Computed values

With B3LYP-D4/C-PCM, we obtain for the first transition state in the aqueous cleavage of the Sc-N bond of ScCl2(H2O)-NHSc(OH)2(H2O) (a cluster model of ScN) by H2O2 (keeping its O-O bond) (3 further explicit waters, etchant at 1 mol/L, a path on which the metal first binds the new group; at this point: Sc-O forms) a Sc-N bond distance (bond to the leaving group) of 2.213 Å, a magnitude of the imaginary vibrational frequency of 84 cm⁻¹, a forming Sc–O bond distance of 2.998 Å and an attack angle relative to the bond to the leaving group of 69 deg.
With ωB97X-D3(BJ), we obtain for an intermediate of the gas-phase ligand exchange Sc(N(CH3)2)3 + Zn(C2H5)2 → Sc(N(CH3)2)2(C2H5) + Zn(N(CH3)2)(C2H5) (singlet state, after bond formation but before bond cleavage) a r(Sc–N) of the scissile bond of 2.11 Å, a bond order (Mayer) of the Sc–N bond broken on going from reactants to products of 0.50, a r(Zn–C) of the scissile bond of 2.09 Å, a bond order (Mayer) of the Zn–C bond broken on going from reactants to products of 0.73, a d(Sc–C) for the bond formed by the reaction of 2.39 Å and a Mayer bond order (MBO) of the Sc–C bond created during the reaction of 0.41.
Calculations on the gas-phase protolysis Sc(Me-amd)Cp2 + HCOOH → Sc(HCOO)Cp2 + HMe-amd (HMe-amd: N,N'-dimethylacetamidine, Me-amd: N,N'-dimethylacetamidinate) with ωB97X-D3(BJ) yield a bond length r(Sc–N) (reactant 1, reacting bond) of 2.18 Å, a MBO(Sc–N) for the reacting bond in the first reactant of 1.16, a Hirshfeld charge of Sc in the first reactant of 0.42 e, a bond distance d(H–O) (reactant 2, reacting bond) of 0.97 Å and a Mayer bond order in reactant 2 of the H–O bond involved in the reaction of 0.95.